Q: What does r2SCAN meta-GGA give for lutetium nickel phosphide (LuNi<sub>4</sub>P<sub>2</sub>) (P4<sub>2</sub>/mnm)?
A: The L* is 75, the CIELAB red-green coordinate a* is 3, the CIELAB b* is 8 and the colour coordinate C* (CIELAB) is 8.

Task: estimate the r2SCAN meta-GGA result for orthorhombic Sn$_{3}$Ag$_{2}$Ca$_{3}$ (Cmcm).
Answer: L* 78, CIELAB red-green coordinate a* -4, CIELAB b* 1 and colour coordinate C* (CIELAB) 4

Task: estimate the r2SCAN meta-GGA result for hexagonal ZnSr$_{2}$Ge$_{3}$ (P6$_{3}$/mmc).
Answer: L* 76, CIELAB red-green coordinate a* -2, CIELAB b* 4 and colour coordinate C* (CIELAB) 5

Q: What does r2SCAN meta-GGA give for rhombohedral GaIr$_{2}$Sc$_{4}$ (R-3m)?
A: The L* is 72, the CIELAB red-green coordinate a* is 0.00, the CIELAB b* is 6 and the colour coordinate C* (CIELAB) is 6.

Task: estimate the r2SCAN meta-GGA result for tetragonal ZnNi$_{6}$Co (P4/mmm).
Answer: L* 86, CIELAB red-green coordinate a* -1, CIELAB b* 3 and colour coordinate C* (CIELAB) 3

Task: estimate the r2SCAN meta-GGA result for Hf<sub>2</sub>FeRu intermetallic (P4/mmm).
Answer: L* 75, CIELAB red-green coordinate a* 0.00, CIELAB b* -1 and colour coordinate C* (CIELAB) 1

Q: What does r2SCAN meta-GGA give for tetragonal Zn$_{4}$CuNi$_{2}$ (I4/mmm)?
A: The L* is 80, the CIELAB red-green coordinate a* is 2, the CIELAB b* is 5 and the colour coordinate C* (CIELAB) is 5.

Q: What does r2SCAN meta-GGA give for hexagonal Sn$_{6}$Co$_{6}$Y (P6/mmm)?
A: The L* is 76, the CIELAB red-green coordinate a* is -1, the CIELAB b* is 3 and the colour coordinate C* (CIELAB) is 3.

Task: estimate the r2SCAN meta-GGA result for tetragonal CuPt$_{4}$Ca$_{2}$Sb$_{3}$ (P-4m2).
Answer: L* 74, CIELAB red-green coordinate a* 4, CIELAB b* 2 and colour coordinate C* (CIELAB) 4

Q: What does r2SCAN meta-GGA give for hexagonal HfSe (P-6m2)?
A: The L* is 74, the CIELAB red-green coordinate a* is 2, the CIELAB b* is 3 and the colour coordinate C* (CIELAB) is 4.

Task: estimate the r2SCAN meta-GGA result for rhombohedral Al$_{7}$Ag (R-3m).
Answer: L* 95, CIELAB red-green coordinate a* 0.00, CIELAB b* 0.00 and colour coordinate C* (CIELAB) 0.00

Task: estimate the r2SCAN meta-GGA result for tetragonal Zn$_{6}$PdLa (P4/mmm).
Answer: L* 88, CIELAB red-green coordinate a* -4, CIELAB b* 7 and colour coordinate C* (CIELAB) 8

Task: estimate the r2SCAN meta-GGA result for tetragonal CuMn$_{2}$Ti$_{3}$ (P4/mmm).
Answer: L* 72, CIELAB red-green coordinate a* 4, CIELAB b* 1 and colour coordinate C* (CIELAB) 5

Q: What does r2SCAN meta-GGA give for tetragonal Zn$_{5}$Y$_{4}$Ca (P4/mmm)?
A: The L* is 76, the CIELAB red-green coordinate a* is 0.00, the CIELAB b* is 2 and the colour coordinate C* (CIELAB) is 2.

Q: What does r2SCAN meta-GGA give for orthorhombic CuLaCa (Cmcm)?
A: The L* is 81, the CIELAB red-green coordinate a* is -1, the CIELAB b* is 15 and the colour coordinate C* (CIELAB) is 15.

Q: What does r2SCAN meta-GGA give for CuAl2S4 (I-42m)?
A: The L* is 37, the CIELAB red-green coordinate a* is -2, the CIELAB b* is -9 and the colour coordinate C* (CIELAB) is 9.

Q: What does r2SCAN meta-GGA give for trigonal SnIn$_{3}$Cu$_{8}$ (P3m1)?
A: The L* is 88, the CIELAB red-green coordinate a* is 1, the CIELAB b* is 2 and the colour coordinate C* (CIELAB) is 3.

Task: estimate the r2SCAN meta-GGA result for monoclinic Co$_{2}$Sb$_{3}$Te (Pm).
Answer: L* 77, CIELAB red-green coordinate a* 0.00, CIELAB b* -2 and colour coordinate C* (CIELAB) 2

Q: What does r2SCAN meta-GGA give for orthorhombic Bi$_{2}$Pd$_{5}$Ba (Immm)?
A: The L* is 77, the CIELAB red-green coordinate a* is 0.00, the CIELAB b* is 6 and the colour coordinate C* (CIELAB) is 6.

Q: What does r2SCAN+rVV10 give for monoclinic Y$_{4}$GePTe$_{2}$ (P2/m)?
A: The L* is 64, the CIELAB red-green coordinate a* is 3, the CIELAB b* is 1 and the colour coordinate C* (CIELAB) is 3.

Q: What does r2SCAN meta-GGA give for Ni2RhIr2 (P-3m1)?
A: The L* is 89, the CIELAB red-green coordinate a* is 0.00, the CIELAB b* is 3 and the colour coordinate C* (CIELAB) is 3.

Q: What does r2SCAN meta-GGA give for BaAuGe2 (Cmcm)?
A: The L* is 71, the CIELAB red-green coordinate a* is -5, the CIELAB b* is 8 and the colour coordinate C* (CIELAB) is 9.

Task: estimate the r2SCAN meta-GGA result for tetragonal Ti$_{8}$CN$_{4}$ (P-4m2).
Answer: L* 77, CIELAB red-green coordinate a* 2, CIELAB b* 1 and colour coordinate C* (CIELAB) 2

Task: estimate the r2SCAN meta-GGA result for cubic InTi$_{6}$Sb (Pm-3).
Answer: L* 79, CIELAB red-green coordinate a* -1, CIELAB b* 3 and colour coordinate C* (CIELAB) 3

Task: estimate the r2SCAN meta-GGA result for RhPd2Sn4 (R-3m).
Answer: L* 81, CIELAB red-green coordinate a* -1, CIELAB b* -1 and colour coordinate C* (CIELAB) 1

Task: estimate the r2SCAN meta-GGA result for cubic Laves phase Pt$_{2}$Eu.
Answer: L* 82, CIELAB red-green coordinate a* 0.00, CIELAB b* 3 and colour coordinate C* (CIELAB) 3

Q: What does r2SCAN meta-GGA give for trigonal NbTiP$_{2}$ (P-3m1)?
A: The L* is 76, the CIELAB red-green coordinate a* is 1, the CIELAB b* is 3 and the colour coordinate C* (CIELAB) is 3.

Task: estimate the r2SCAN meta-GGA result for orthorhombic Ga$_{3}$MgCa$_{3}$ (Cmcm).
Answer: L* 85, CIELAB red-green coordinate a* -2, CIELAB b* 11 and colour coordinate C* (CIELAB) 11

Task: estimate the r2SCAN meta-GGA result for tetragonal Mn$_{3}$Ta$_{2}$Ti (P4/mmm).
Answer: L* 80, CIELAB red-green coordinate a* 0.00, CIELAB b* -2 and colour coordinate C* (CIELAB) 2

Task: estimate the r2SCAN meta-GGA result for Cu9ZnAl2 (P4/mmm).
Answer: L* 82, CIELAB red-green coordinate a* 21, CIELAB b* 14 and colour coordinate C* (CIELAB) 25

Q: What does r2SCAN meta-GGA give for cubic BiRh$_{4}$Sb$_{12}$ (Im-3)?
A: The L* is 79, the CIELAB red-green coordinate a* is -1, the CIELAB b* is -3 and the colour coordinate C* (CIELAB) is 3.

Q: What does r2SCAN meta-GGA give for monoclinic AuAg$_{3}$Ca$_{2}$ (Cm)?
A: The L* is 88, the CIELAB red-green coordinate a* is -3, the CIELAB b* is 5 and the colour coordinate C* (CIELAB) is 6.